{"formula": "pristine Cu(111)", "case": "reaction Ru(tmm)(CO)3 → Ru(CO)3* + tmm* (Ru(tmm)(CO)3 = tricarbonyl(trimethylenemethane)ruthenium) at a full inhibitor layer of octylphosphonic acid (bound by OctPO3H2 → PC8H18O3* + ½ H2; 5.4 per nm²), 10 Pa gas pressure, 1.48 nm² cell", "xc": "transition-state theory on rev-vdW-DF2//r²SCAN+rVV10", "remark": "not checked against measurements; a structure isn't fully relaxed; a surface atom is drawn up, over an unknown barrier; from a constrained structure, not a true saddle; its electronic state is in doubt; the final products' energy is unknown; the inhibitors move aside, over an unknown barrier; with estimated vibrations", "common logarithm of the net per-site reaction rate in s⁻¹ at 150 °C, competition from other reactions ignored": -51.5, "common logarithm of the net per-site reaction rate in s⁻¹ at 250 °C, competition from other reactions ignored": -41.7, "common logarithm of the net per-site reaction rate in s⁻¹ at 350 °C, competition from other reactions ignored": -35.1}
{"formula": "bare (100) face of TiN", "case": "tricarbonyl(trimethylenemethane)ruthenium adsorbed on a full inhibitor layer of dichlorodimethylsilane (bound by SiMe2Cl2 → SiC2H6Cl* + Cl*; 1.7 per nm²), lateral cell area: 1.78 nm²", "xc": "rev-vdW-DF2//r²SCAN+rVV10", "remark": "not checked against measurements; its electronic state is in doubt", "adsorption energy of the intact molecule, negative when bound [eV]": -0.91}